LuTeH(11-20) surface [P-6m2], 3.9 Å film / DFT-HSE06 / ionisation energy 6.19 eV
Sn2GeSe6 [C2/m], 2D form, 2 layers / r2SCAN+D3(BJ) / ionisation energy 6.11 eV
GeI2 [R-3m], sheet, 2 layers / DFT (LDA) / ionisation energy 6.00 eV
MgGeO3, (110) film, about 8 Å thick, with S for the outermost O / DFT-PBEsol / ionisation energy 5.89 eV
PdBaCl4(010) surface [Pbcn], 18.6 Å film / DFT-r2SCAN / ionisation energy 5.84 eV
NiTaO4 [I41md], (100) surface, 9.8 Å film / DFT-HSE06 / ionisation energy 8.42 eV
ZrAl2PbO6(10-10) surface [P-3m1], 6.0 Å film / DFT-HSE06 / ionisation energy 5.87 eV
Bi4Sb2SeTe8 [Cm], 2D form, 2 layers / sX-LDA (remark: doubtful) / ionisation energy 5.57 eV
CsBr, (10-10) film, about 13 Å thick / DFT (LDA) / ionisation energy 4.75 eV
MgCd3STe3 [R3m], (11-20) surface, 8.9 Å film / DFT (LDA) / ionisation energy 5.67 eV
Ga2PAs [P21/m], (010) surface, 17.6 Å film / HSE12 / ionisation energy 5.37 eV
BaLaNO [Pca21], (100) surface, 11.1 Å film / TASK / ionisation energy 1.34 eV
ZnCaAsCl [R-3m], 2D form, 1 layer / DFT (LDA) / ionisation energy 4.98 eV
Au2CsP(010) surface [Cmcm], 21.6 Å film / DFT-r2SCAN / ionisation energy 3.24 eV
Al3B2As5(11-20) surface [R3m], 3.7 Å film / DFT-r2SCAN / ionisation energy 5.58 eV
Cs3F2Cl(10-10) surface [P-3m1], 15.2 Å film / HISS / ionisation energy 6.93 eV
YClBr2 [C2/m], sheet, 5 layers / DFT (LDA) / ionisation energy 7.68 eV
RuAg2Br6 [R-3], 2D form, 2 layers / HISS / ionisation energy 7.47 eV
scandium sesquitelluride(10-10) surface [R-3], 8.1 Å film / vdW-DF-cx / ionisation energy 5.06 eV
ordered InP0.5As0.5(100) surface [Pca2_1], 7.3 Å film / GAM / ionisation energy 5.20 eV
zirconium disulphide, Se at the S position (Se(S)) in a sheet, 5.56% Se / r2SCAN+rVV10 / ionisation energy 6.74 eV
Sn2PtS5Se [Cm], sheet, 1 layer / rVV10 (remark: doubtful) / ionisation energy 6.33 eV
SrP2(001) surface [P2_1/c], 5.9 Å film / DFT-HSE06 / ionisation energy 3.91 eV
Ga4TeSeS2, 2D form / r2SCAN+D4 (remark: doubtful) / ionisation energy 5.53 eV
InAl2P2Sb [P3m1], (11-20) surface, 8.1 Å film / DFT-r2SCAN / ionisation energy 5.12 eV
ScSbS3 [P2_1/m], 2D form, 2 layers / rev-vdW-DF2 / ionisation energy 5.80 eV
AgBr3(10-10) surface [R-3m], 12.1 Å film / DFT-HSE06 / ionisation energy 7.00 eV
SrWO4 [P2/c], (010) surface, 5.8 Å film / HISS / ionisation energy 8.80 eV
Mo2SSe2Te [Cm], 2D form, 1 layer / MGGAC (remark: doubtful) / ionisation energy 5.86 eV
NaRbS(100) surface [P4/nmm], 4.7 Å film / sX-LDA / ionisation energy 3.11 eV
BeAg2SnTe4 [I-42m], (100) surface, 15.1 Å film / DFT-PBEsol / ionisation energy 4.80 eV
Sc2Se3 [R-3m], sheet, 3 layers / sX-LDA / ionisation energy 7.05 eV